r²SCAN+rVV10 with HSE06 band edges run on ScSb3Te6 (R-3m), Sn on Sb's site, in the growth that favours it most (remark: further charges may be stable) finished: formation energy with the Fermi level at midgap = 0.10 eV
r²SCAN with HSE06 band edges run on BaAg2MgV2O8 (P-3, No. 147), Li on the Mg site (remark: further charges may be stable) finished: number of unpaired electrons per defect of charge 0 = 1, number of unpaired electrons per defect of charge -1 = 0.00
r²SCAN+rVV10 run on Mg(NO3)2·2H2O (P2_1/c, No. 14), (001)-oriented surface, O-terminated, with a half layer of O and N beneath, from the bulk band edges finished: E_vac − E_CBM = 4.29 eV
DFT (r2SCAN) run on α-germanium, Bi–vacancy pair (E center) finished: E_bind for (Bi_Ge–v_Ge) (q = -1) formed from Bi_Ge (q = +1) + v_Ge (q = -2) (energy cost of separating the pair) = 1.65 eV, E_bind for (Bi_Ge–v_Ge) (q = -2) formed from Bi_Ge (q = +1) + v_Ge (q = -3) (energy cost of separating the pair) = 1.86 eV